Computed values

1. amorphous SiO2 with 4.1 OH per nm², reaction MoOF4 → MoOF3* + F* at a full inhibitor layer of bis(dimethylamino)dimethylsilane (bound by SiMe2(NMe2)2 + H* → SiC4H12N* + C2H7N; 2.1 per nm²), less one molecule per cell,, 1.45 nm² cell: optB88-vdW//r2SCAN+rVV10 (remark: not checked against measurements; one patch of a glass that a learned potential made; the reference layer relaxed to a lower form; the slab has a lower form) ΔE$_{TS}$ (vs. separated reactants) 0.89 eV, TS energy on the inhibited surface relative to that on the uninhibited surface, each at its best site 1.12 eV, energy of the adsorbed products relative to the separated reactants -0.92 eV